First-principles data

the orthorhombic ZrCuNaTe3 (001) surface in Pnma, no. 62 (5.4 Å film) was studied in HISS, where its calculated smallest direct gap equals 1.526 eV.